## (100)-oriented cubic GaMo4S8 surface
DFT-r2SCAN results
E_vac − E_VBM: 5.3 eV

## (001)-oriented InTaO3 surface (space group C2/m)
DFT-r2SCAN results
E_vac − E_VBM: 5.2 eV

## TlPaO3 (space group Pm-3m), (100) surface
DFT-PBEsol results
E_vac − E_VBM: 5.3 eV

## (11-20)-oriented HgCd4Te5 surface (space group R3m)
DFT-r2SCAN results
E_vac − E_VBM: 5.4 eV

## (11-20)-oriented HgGa4Sb4Te surface (space group R3m)
r²SCAN+rVV10 results
E_vac − E_VBM: 4.8 eV

## Ba3Cu4As4 (space group Immm), (310) surface
DFT-r2SCAN results
E_vac − E_VBM: 2.3 eV

## (11-23)-oriented NdAg3Te3 surface (space group R-3)
DFT-r2SCAN results
remark: 4f levels left out
E_vac − E_VBM: 5.0 eV

## (001)-oriented Sn4SeS3 surface (space group P-1)
r²SCAN+rVV10 results
E_vac − E_VBM: 4.6 eV

## (0001)-oriented Li4Sn3O8 surface (space group R-3m)
DFT-r2SCAN results
E_vac − E_VBM: 5.1 eV

## (010)-oriented CuMgInTe3 surface (space group Cm)
DFT-r2SCAN results
E_vac − E_VBM: 5.1 eV

## (102)-oriented Cd4TeS3 surface (space group I-42m)
r²SCAN+rVV10 results
E_vac − E_VBM: 6.0 eV

## (210)-oriented Ca2BN2F surface (space group Pnma)
DFT-r2SCAN results
E_vac − E_VBM: 4.3 eV

## (-112)-oriented SrCaPrSbO6 surface (space group P-1)
DFT-r2SCAN results
remark: 4f levels left out
E_vac − E_VBM: 5.5 eV

## (0001)-oriented CsRb2Ho(PO4)2 surface (space group P-3m1)
DFT-r2SCAN results
remark: 4f levels left out
E_vac − E_VBM: 5.1 eV

## (110)-oriented magnesium metavanadate surface (space group P-1)
r²SCAN+U results
E_vac − E_VBM: 8.6 eV

## (0001)-oriented Mg2SCl2 surface (space group P-3m1)
DFT-r2SCAN results
E_vac − E_VBM: 7.1 eV